compound, symmetry, theory, result
rhombohedral CaCu5In, "R-3m, #166", r2SCAN, incompressibility 98 GPa
orthorhombic VCrRhIr, "Pmmm, #47", r2SCAN, shortest Cr–Rh bond length 2.64 Å; shortest V–Ir bond length 2.64 Å